PdAg3 in Pmmn; r²SCAN+SOC; DOS within ~0.2 eV of EF: 0.243 states/eV per atom
Rh6CoPt2, (100)-oriented slab, ≈11-Å-thick layer with the outermost Rh substituted by Ru, indices in the ordered crystal's lattice basis; HISS; DOS within ~0.2 eV of EF: 0.432 states/eV per atom; spin polarisation near the Fermi level: 2.35 %; largest on-site spin moment: 2.633 μB
Mg2LaZn2Sn2, (11-20) film, about 9 Å thick (on the ordered crystal's own axes); SOGGA; DOS within ~0.2 eV of EF: 0.416 states/eV per atom
LaY2Sc2, (101) film, about 12 Å thick (on the ordered crystal's own axes), with Lu for the outermost Sc; PBEsol; DOS within ~0.2 eV of EF: 1.619 states/eV per atom
LaRu2B2 in Fddd, (010) facet, film thickness 4.5 Å; HSE03; DOS within ~0.2 eV of EF: 0.504 states/eV per atom
Ti2TaNbC4 in P4mm, (110) facet, film thickness 8.8 Å; HSE06; DOS within ~0.2 eV of EF: 0.161 states/eV per atom
Fe2IrRh6 in C2/m; optB88-vdW; DOS within ~0.2 eV of EF: 1.226 states/eV per atom; spin polarisation near the Fermi level: 21.21 %; largest on-site spin moment: 2.682 μB
MnAu2Ga in Fm-3m, (110) surface, 6.7 Å film; optPBE-vdW; DOS within ~0.2 eV of EF: 0.481 states/eV per atom; spin polarisation near the Fermi level: -21.86 %; largest on-site spin moment: 3.973 μB
Pd7Ag6 in R-3m, (10-11) facet, film thickness 8.8 Å; HSE06; DOS within ~0.2 eV of EF: 0.397 states/eV per atom
SrCu3 in R-3m, (11-20) facet, film thickness 4.2 Å; TASK; DOS within ~0.2 eV of EF: 0.394 states/eV per atom
TiAu9 in C2/m, (010) facet, film thickness 8.0 Å; HSEsol; DOS within ~0.2 eV of EF: 0.432 states/eV per atom
TaNb4Si3 in I4/mcm, (101) facet, film thickness 9.0 Å; r²SCAN+SOC; DOS within ~0.2 eV of EF: 0.559 states/eV per atom
VAu3 in P63/mmc; r2SCAN (remark: not the ground state); DOS within ~0.2 eV of EF: 0.859 states/eV per atom; spin polarisation near the Fermi level: 45.05 %; largest on-site spin moment: 2.471 μB
Y2RhSi2 in C2/m; EV93; DOS within ~0.2 eV of EF: 0.650 states/eV per atom
ScAgGa in Immm, (100) facet, film thickness 6.7 Å; PBEsol; DOS within ~0.2 eV of EF: 0.970 states/eV per atom
SrPtGa3 in I4mm; PBEsol; DOS within ~0.2 eV of EF: 0.424 states/eV per atom; GH: 32.31 GPa; Young's modulus (Voigt–Reuss–Hill average): 85.19 GPa; elastic tensor component C11: 117.5 GPa; elastic tensor component C12: 39.78 GPa; elastic tensor component C13: 66.77 GPa
La3AuZn2, (110)-oriented slab, thickness ≈ 8 Å, Hg substituted for the outermost Au; r2SCAN; DOS within ~0.2 eV of EF: 0.989 states/eV per atom
CrWN2 in R3m; vdW-DF-cx (remark: not the ground state); DOS within ~0.2 eV of EF: 0.807 states/eV per atom; average electron speed at the Fermi level: 2.390 10⁵ m/s; spin polarisation near the Fermi level: 19.87 %; largest on-site spin moment: 2.094 μB
Mg5Pd4Sn in P4/mmm, (110) facet, film thickness 8.8 Å; r²SCAN+D3(BJ)-ATM; DOS within ~0.2 eV of EF: 0.354 states/eV per atom
Sr2Bi3 in Pnna, (001) facet, film thickness 6.6 Å; HSE06; DOS within ~0.2 eV of EF: 0.485 states/eV per atom
UBC in Cmcm, (100) facet, film thickness 9.0 Å; r²SCAN+SOC; DOS within ~0.2 eV of EF: 1.335 states/eV per atom
Ti2PSe2 in R-3m, sheet, 2 layers; rVV10; DOS within ~0.2 eV of EF: 0.430 states/eV per atom
Sc2In3 in P4/m, (110) facet, film thickness 10.0 Å; PBEsol; DOS within ~0.2 eV of EF: 0.844 states/eV per atom
TaSiP in P4/nmm, (100) facet, film thickness 10.2 Å; PBEsol; DOS within ~0.2 eV of EF: 0.331 states/eV per atom
CoPtNiSi3 in R3m; PBEsol; DOS within ~0.2 eV of EF: 0.516 states/eV per atom
PtPd3Au2 in P4/mmm, (101) surface, 13.6 Å film; HSE06; DOS within ~0.2 eV of EF: 0.724 states/eV per atom
SmPdZn in P-62m; BEEF-vdW; DOS within ~0.2 eV of EF: 3.481 states/eV per atom; spin polarisation near the Fermi level: 90.16 %; largest on-site spin moment: 5.541 μB
AuAl8 in I4/mmm; r²SCAN+rVV10; DOS within ~0.2 eV of EF: 0.306 states/eV per atom
Co6PdNi in P3m1, (11-20) facet, film thickness 3.8 Å; HSEsol (remark: doubtful: the run may have ended in a false, metastable or unconverged electronic or spin state); DOS within ~0.2 eV of EF: 0.168 states/eV per atom; spin polarisation near the Fermi level: 32.76 %; largest on-site spin moment: 2.344 μB
BaGa2Si2 in Cmcm, (100) facet, film thickness 8.5 Å; r2SCAN; DOS within ~0.2 eV of EF: 0.203 states/eV per atom
Pd4CuAl3 in P4/mmm, (110) facet, film thickness 10.7 Å; r2SCAN (remark: doubtful); DOS within ~0.2 eV of EF: 0.295 states/eV per atom
PdS in P63/mmc, (11-20) surface, 5.4 Å film; LDA; DOS within ~0.2 eV of EF: 0.589 states/eV per atom